First-principles data

gas-phase ion-pair formation e⁻ + Nb(O)HEt2 → Nb(O)Et2⁺ + H⁻ + e⁻ by CCSD(T)//ωB97X-D3(BJ) (remark: not checked against measurements; some of this molecule's thresholds have a large triples correction) -> thermochemical threshold Eth(0 K) 8.78 eV
gas-phase dissociative ionization e⁻ + IrCp(NCMe) → IrCp⁺ + MeCN + 2 e⁻, NCMe: acetonitrile by PBE0-D3(BJ)//ωB97X-D3(BJ) (remark: not checked against measurements) -> thermochemical threshold Eth(0 K) 9.59 eV
the gas-phase dissociative electron attachment e⁻ + CoCp(C4H6) → CoCp⁻ + 1,3-C4H6, ligand: butadiene by PBE0-D3(BJ)//ωB97X-D3(BJ) (remark: not checked against measurements; a structure keeps a stray imaginary mode) -> thermochemical threshold Eth(0 K) 1.52 eV
gas-phase ion-pair formation e⁻ + LaEt2(NH2) → LaEt2⁺ + NH2⁻ + e⁻ by PBE0-D3(BJ)//ωB97X-D3(BJ) (remark: not checked against measurements) -> thermochemical threshold Eth(0 K) 8.03 eV
gas-phase dissociative ionization e⁻ + GaCp3 → GaCp2 + Cp⁺ + 2 e⁻ by ωB97M-V//ωB97X-D3(BJ) (remark: not checked against measurements) -> thermochemical threshold Eth(0 K) 10.84 eV
gas-phase dissociative ionization e⁻ + AlBr3(PMe3) → AlBr3⁺ + PMe3 + 2 e⁻ by CCSD(T)//ωB97X-D3(BJ) (remark: not checked against measurements) -> thermochemical threshold Eth(0 K) 12.13 eV
the gas-phase dissociative ionization e⁻ + Pt(vtms)(CO)2 → Pt(vtms)(CO)⁺ + CO + 2 e⁻, vtms: vinyltrimethylsilane by ωB97M-V//ωB97X-D3(BJ) (remark: not checked against measurements; far from the other functionals) -> thermochemical threshold Eth(0 K) 9.10 eV
the gas-phase ion-pair formation e⁻ + SbCl2(OtBu) → SbCl2⁻ + OtBu⁺ (rearranged) + e⁻ by ωB97M-V//ωB97X-D3(BJ) (remark: not checked against measurements; a ground state's spin is unsure) -> thermochemical threshold Eth(0 K) 7.03 eV
gas-phase dissociative ionization e⁻ + Zr(OMe)3(OSiMe3) → Zr(OMe)3 + OSiMe3⁺ (rearranged) + 2 e⁻ by PBE0-D3(BJ)//ωB97X-D3(BJ) (remark: not checked against measurements) -> thermochemical threshold Eth(0 K) 11.55 eV
gas-phase dissociative electron attachment e⁻ + SbMe2(OSiMe3) → SbMe2⁻ + OSiMe3 by B2GP-PLYP-D3(BJ)//ωB97X-D3(BJ) (remark: not checked against measurements) -> thermochemical threshold Eth(0 K) 3.01 eV
the gas-phase ion-pair formation e⁻ + Ti(NH2)2(NMe2) → Ti(NH2)2⁻ + NMe2⁺ (rearranged) + e⁻ by ωB97M-V//ωB97X-D3(BJ) (remark: not checked against measurements) -> thermochemical threshold Eth(0 K) 8.87 eV
gas-phase ion-pair formation e⁻ + HfCl3(hmds) → HfCl3⁻ + hmds⁺ (rearranged) + e⁻, hmds: bis(trimethylsilyl)amido by r²SCAN-D4//ωB97X-D3(BJ) (remark: not checked against measurements) -> thermochemical threshold Eth(0 K) 9.46 eV